First-principles data

transition-state theory on r²SCAN+rVV10 run on dehydrated surface of amorphous SiO2 bearing strained, exposed Si centers and 1.4 free OH groups per square nanometer, reaction MoOCl4 → MoOCl2* + Cl* + Cl* (in which further bonds part too, opening one of the surface's Si-O bonds), lateral cell area 1.45 nm², under 10 Pa of gas (remark: this method missed its lab check on sticking probabilities; a lower path may exist; one patch of a glass that a learned potential made; other bonds change too; the slab has a lower form; with estimated vibrations) finished: log10 of net reaction events per site per second at 150 °C, disregarding competing reactions = 4.2, log10 of net reaction events per site per second at 250 °C, disregarding competing reactions = 4.2, log10 of net reaction events per site per second at 350 °C, disregarding competing reactions = 4.1, log10 of net reaction events per site per second at 450 °C, disregarding competing reactions = 3.9
transition-state theory on r²SCAN+rVV10 run on amorphous Al2O3 with 7.2 OH per nm², reaction Hthd → thd* + H* (by O-H scission; Hthd = 2,2,6,6-tetramethyl-3,5-heptanedione (enol)), 2.22 nm² cell, gas at 10 Pa (remark: this method missed its lab check on sticking probabilities; one patch of a glass that a learned potential made; the product can fall back, so it assumes a further step that takes 1 s; the slab has a lower form; with estimated vibrations) finished: log10 of net reaction events per site per second at 150 °C, disregarding competing reactions = -10.1, log10 of net reaction events per site per second at 250 °C, disregarding competing reactions = -10.0, log10 of net reaction events per site per second at 350 °C, disregarding competing reactions = -10.9, log10 of net reaction events per site per second at 450 °C, disregarding competing reactions = -11.6
transition-state theory on HSE06-D3(BJ)//r²SCAN+rVV10 run on amorphous TiO2 with 4.1 OH per nm², reaction C6H11O* + H2 → C6H12O + H* at a full inhibitor layer of 3-hexyne (bound by hexyne + H* → C6H11*; 2.7 per nm²), 1.46 nm² cell, gas at 10 Pa (remark: r2SCAN+rVV10 missed its lab check on layers' densities and losses; one patch of a glass that a learned potential made; the loss may only thin the layer) finished: log10 of net reaction events per site per second at 150 °C, disregarding competing reactions = -17.8, log10 of net reaction events per site per second at 250 °C, disregarding competing reactions = -13.0, log10 of net reaction events per site per second at 350 °C, disregarding competing reactions = -10.1, log10 of net reaction events per site per second at 450 °C, disregarding competing reactions = -8.3
transition-state theory on r²SCAN+rVV10 run on bare Ru(0001), reaction [C6H17N2Si]* + Ru(C6H6)(chd) → [C6H17N2Si]Ru(C6H6)* + chd (Ru(C6H6)(chd) = (benzene)(1,3-cyclohexadiene)ruthenium) at a full inhibitor layer of bis(dimethylamino)dimethylsilane (bound by SiMe2(NMe2)2 → SiC6H17N2* + ½ H2; 1.9 per nm²), 1.57 nm² cell, gas at 10 Pa (remark: not checked against measurements; from a constrained structure, not a true saddle; the true top may be higher; with estimated vibrations) finished: log10 of net reaction events per site per second at 150 °C, disregarding competing reactions = -27.2, log10 of net reaction events per site per second at 250 °C, disregarding competing reactions = -22.2, log10 of net reaction events per site per second at 350 °C, disregarding competing reactions = -18.8
transition-state theory on rev-vdW-DF2//r²SCAN+rVV10 run on pristine Cu(111), reaction Hf(OtBu)4 → C16H35HfO4* + H* (by C-H scission; Hf(OtBu)4 = tetrakis(tert-butoxo)hafnium) at a full inhibitor layer of acetic acid (bound by AcOH → C2H3O2* + ½ H2; 6.7 per nm²), less one molecule per cell,, lateral cell area 1.48 nm², under 10 Pa of gas (remark: not checked against measurements; assumes that the H is carried off; the inhibitors move aside, over an unknown barrier; with estimated vibrations) finished: log10 of net reaction events per site per second at 150 °C, disregarding competing reactions = -21.6, log10 of net reaction events per site per second at 250 °C, disregarding competing reactions = -18.6, log10 of net reaction events per site per second at 350 °C, disregarding competing reactions = -16.4
transition-state theory on rev-vdW-DF2//r²SCAN+rVV10 run on amorphous HfO2 with 6.7 OH per nm², reaction Hf(NEtMe)4 → HfC12H32N4(H)* (in which the surface's O-H bond parts, with what it took from the surface in brackets; Hf(NEtMe)4 = tetrakis(ethylmethylamido)hafnium) at a full inhibitor layer of bis(dimethylamino)dimethylsilane (bound by SiMe2(NMe2)2 + H* → SiC4H12N* + C2H7N; 1.7 per nm²), 1.19 nm² cell, gas at 10 Pa (remark: not checked against measurements; a product has no bond to the surface, and might desorb; one patch of a glass that a learned potential made; the product can fall back, so it assumes a further step that takes 1 s; with estimated vibrations) finished: log10 of net reaction events per site per second at 150 °C, disregarding competing reactions = -15.0, log10 of net reaction events per site per second at 250 °C, disregarding competing reactions = -16.0, log10 of net reaction events per site per second at 350 °C, disregarding competing reactions = -16.7
transition-state theory on optB88-vdW//r²SCAN+rVV10 run on amorphous Si3N4 film surface with NH2 and NH site densities of 4.3 and 4.3 nm⁻², respectively, reaction N-H* + Ru(dmpd)2 → N-Ru(dmpd)* + Hdmpd (Ru(dmpd)2 = bis(2,4-dimethylpentadienyl)ruthenium) at a full inhibitor layer of acetylacetone (enol) (bound by Hacac + NH2* → C5H7O2* + NH3; 3.4 per nm²), lateral cell area 1.16 nm², under 10 Pa of gas (remark: not checked against measurements; from a constrained structure, not a true saddle; its edge-sharing tetrahedra may be unusually reactive; one patch of a glass that a learned potential made; the final products' energy is unknown; the slab has a lower form; with estimated vibrations) finished: log10 of net reaction events per site per second at 150 °C, disregarding competing reactions = -106.0, log10 of net reaction events per site per second at 250 °C, disregarding competing reactions = -86.2, log10 of net reaction events per site per second at 350 °C, disregarding competing reactions = -72.7
transition-state theory on optB88-vdW//r²SCAN+rVV10 run on pristine W(110), reaction MoCl5 → MoCl4* + Cl* at a full inhibitor layer of 3-hexyne (bound by hexyne → C6H9* + ½ H2; 3.4 per nm²), lateral cell area 1.48 nm², under 10 Pa of gas (remark: not checked against measurements; each molecule is taken to wait as the bound ion; from a constrained structure, not a true saddle; the adsorbed precursor is ionized, so this holds only at about one per cell; the inhibitors move aside, over an unknown barrier; the product can fall back, so it assumes a further step that takes 1 s; the top may be a constrained point on the way into the layer; with estimated vibrations) finished: log10 of net reaction events per site per second at 250 °C, disregarding competing reactions = -17.8, log10 of net reaction events per site per second at 400 °C, disregarding competing reactions = -16.7, log10 of net reaction events per site per second at 550 °C, disregarding competing reactions = -16.1
transition-state theory on ωB97M-V//r²SCAN+rVV10 run on a-Ta2O5 slab with 4.7 surface OH per nm², reaction O-[C5H13O2Si]* + HfCl4 → O-HfCl3* + [C5H13O2Si]Cl at a full inhibitor layer of trimethoxy(propyl)silane (bound by Si(nPr)(OMe)3 + H* → SiC5H13O2* + CH4O; 1.6 per nm²), lateral cell area 1.27 nm², under 10 Pa of gas (remark: not checked against measurements; one patch of a glass that a learned potential made; the slab has a lower form; with estimated vibrations) finished: log10 of net reaction events per site per second at 150 °C, disregarding competing reactions = -8.1, log10 of net reaction events per site per second at 250 °C, disregarding competing reactions = -4.1, log10 of net reaction events per site per second at 350 °C, disregarding competing reactions = -2.3
transition-state theory on r²SCAN+rVV10 run on pristine Ta(110), reaction BuSH → SH* + C4H9* (BuSH = butanethiol), lateral cell area 1.23 nm², under 10 Pa of gas (remark: this method missed its lab check on sticking probabilities; a lower path may exist; with estimated vibrations) finished: log10 of net reaction events per site per second at 150 °C, disregarding competing reactions = 4.4, log10 of net reaction events per site per second at 250 °C, disregarding competing reactions = 4.4, log10 of net reaction events per site per second at 350 °C, disregarding competing reactions = 4.3, log10 of net reaction events per site per second at 450 °C, disregarding competing reactions = 4.3
transition-state theory on optB88-vdW//r²SCAN+rVV10 run on clean TiN(100) surface, reaction Ru(dmbd)(CO)3 → Ru(dmbd)(CO)2* + CO* (Ru(dmbd)(CO)3 = tricarbonyl(2,3-dimethylbutadiene)ruthenium) at a full inhibitor layer of butanal (bound by butanal → C4H7O* + ½ H2; 5.6 per nm²), lateral cell area 1.78 nm², under 10 Pa of gas (remark: not checked against measurements; a higher saddle may lie on the way; from a constrained structure, not a true saddle; the inhibitors move aside, over an unknown barrier; the product can fall back, so it assumes a further step that takes 1 s; the true top may be higher; with estimated vibrations) finished: log10 of net reaction events per site per second at 150 °C, disregarding competing reactions = -38.2, log10 of net reaction events per site per second at 250 °C, disregarding competing reactions = -34.1, log10 of net reaction events per site per second at 350 °C, disregarding competing reactions = -31.2
transition-state theory on optB88-vdW//r²SCAN+rVV10 run on pristine Mo(110), reaction MoCp2H2 → MoH(C5H5)2* + H* (MoCp2H2 = bis(cyclopentadienyl)dihydridomolybdenum) at a full inhibitor layer of acetic acid (bound by AcOH → C2H3O* + O* + ½ H2; 3.9 per nm²), less one molecule per cell,, lateral cell area 1.54 nm², under 10 Pa of gas (remark: not checked against measurements; a higher saddle may lie on the way; an unconfirmed saddle; assumes that the H is carried off; the inhibitors move aside, over an unknown barrier; with estimated vibrations) finished: log10 of net reaction events per site per second at 150 °C, disregarding competing reactions = 2.2, log10 of net reaction events per site per second at 250 °C, disregarding competing reactions = 3.4, log10 of net reaction events per site per second at 350 °C, disregarding competing reactions = 2.7
transition-state theory on ωB97M-V//r²SCAN+rVV10 run on Si(100)-2×1:H, with a single H on every dimer atom, reaction Si-H* + SiH2I2 → Si-I* + SiH3I, lateral cell area 1.18 nm², under 10 Pa of gas (remark: r2SCAN+rVV10 missed its lab check on sticking probabilities) finished: log10 of net reaction events per site per second at 150 °C, disregarding competing reactions = -13.3, log10 of net reaction events per site per second at 250 °C, disregarding competing reactions = -10.7, log10 of net reaction events per site per second at 350 °C, disregarding competing reactions = -9.0, log10 of net reaction events per site per second at 450 °C, disregarding competing reactions = -7.7
transition-state theory on rev-vdW-DF2//r²SCAN+rVV10 run on hydroxylated (-111) surface of monoclinic ZrO2, with 4.5 bridging OH groups per nm², reaction O-H* + Ru(EtCp)2 → O-Ru(EtCp)* + EtCpH (Ru(EtCp)2 = bis(ethylcyclopentadienyl)ruthenium) at a full inhibitor layer of aniline (bound by aniline + OH* → C6H6N* + H2O; 2.3 per nm²), lateral cell area 1.33 nm², under 10 Pa of gas (remark: not checked against measurements; from a constrained structure, not a true saddle; with estimated vibrations) finished: log10 of net reaction events per site per second at 150 °C, disregarding competing reactions = -15.1, log10 of net reaction events per site per second at 250 °C, disregarding competing reactions = -12.6, log10 of net reaction events per site per second at 350 °C, disregarding competing reactions = -10.8
transition-state theory on optB88-vdW//r²SCAN+rVV10 run on (3 NH2 + 1 NH3) per 4 top Al atoms on AlN(0001), reaction N-H* + HfCp2Me2 → N-Hf(C5H5)2Me* + CH4 (HfCp2Me2 = bis(cyclopentadienyl)dimethylhafnium), lateral cell area 1.00 nm², under 10 Pa of gas (remark: r2SCAN+rVV10 missed its lab check on sticking probabilities; a higher saddle may lie on the way; an approximate top, which may be no true saddle; the polar slab has an unscreened field; the saddle may be that of another motion; with estimated vibrations) finished: log10 of net reaction events per site per second at 150 °C, disregarding competing reactions = -19.2, log10 of net reaction events per site per second at 250 °C, disregarding competing reactions = -15.8, log10 of net reaction events per site per second at 350 °C, disregarding competing reactions = -13.5, log10 of net reaction events per site per second at 450 °C, disregarding competing reactions = -11.8
transition-state theory on HSE06-D3(BJ)//r²SCAN+rVV10 run on a-MoO3 surface (4.1 OH nm⁻²) representing the native oxide of molybdenum, reaction [C4H9O3P]H* + HfCl4 → [C4H9O3P]HfCl3* + HCl at a full inhibitor layer of butylphosphonic acid (bound by BuPO3H2 + OH* → PC4H10O3* + H2O; 3.4 per nm²), less one molecule per cell,, lateral cell area 1.46 nm², under 10 Pa of gas (remark: not checked against measurements; a structure isn't fully relaxed; from a constrained structure, not a true saddle; one patch of a glass that a learned potential made; the reference layer relaxed to a lower form; with estimated vibrations) finished: log10 of net reaction events per site per second at 150 °C, disregarding competing reactions = 4.2, log10 of net reaction events per site per second at 250 °C, disregarding competing reactions = 4.1, log10 of net reaction events per site per second at 350 °C, disregarding competing reactions = 4.1
transition-state theory on optB88-vdW//r²SCAN+rVV10 run on a-InGaZnO4 slab with 6.9 surface OH per nm², reaction O-H* + MoO2Cl2 → O-MoOCl2(OH)*, lateral cell area 1.16 nm², under 10 Pa of gas (remark: r2SCAN+rVV10 missed its lab check on sticking probabilities; a lower path may exist; one patch of a glass that a learned potential made; the adsorbed molecule has a nearly broken bond; the product can fall back, so it assumes a further step that takes 1 s; the slab has a lower form; with estimated vibrations) finished: log10 of net reaction events per site per second at 150 °C, disregarding competing reactions = -2.0, log10 of net reaction events per site per second at 250 °C, disregarding competing reactions = -1.2, log10 of net reaction events per site per second at 350 °C, disregarding competing reactions = -1.7, log10 of net reaction events per site per second at 450 °C, disregarding competing reactions = -3.3